First-principles data

According to PBE+U, Rb2Na4Fe2O5 (space group P42/mnm) has an average volume per atom of 17 A^3/atom.